compound & space group & system & method & DOS within ~0.4 eV of E$_{F}$ [states/eV per atom] \\
\hline
ordered ScTe$_{0.5}$Se$_{0.5}$ & R3m & iodine-for-tellurium substitution, with 25% iodine & PBEsol & 0.594 \\
LaCo2BP & I4mm & neutral P-on-B antisite, 25-atom cell & AM05 & 0.693 \\